Calculated properties

We ran HSE on the Ru<sub>i</sub> defect in Si (charge -1, spin 1/2, about D2d symmetry, nucleus: Ru with 10 Si at 2.44 to 2.73 Å, part of the defect and with the most spin) (remark: transition-metal guests' couplings missed their lab check; the orbital term is left out, and may be large) and found that its isotropic ¹⁰¹Ru hyperfine coupling a is 63.6 MHz and its axial ¹⁰¹Ru hyperfine coupling b (A∥ = a + 2b) is 16.2 MHz.
When Ru on Hf's site in monoclinic HfO2 in P21/c (charge +1, spin 3/2, about C1 symmetry, nucleus: Ru with 6 O at 1.87 to 2.06 Å, part of the defect and with the most spin) is calculated with PBEsol on HSE06 geometries (remark: transition-metal guests' couplings missed their lab check; the orbital term is left out, and may be large), the isotropic ¹⁰¹Ru hyperfine coupling a is 43.0 MHz and the axial ¹⁰¹Ru hyperfine coupling b (A∥ = a + 2b) is -2.40 MHz.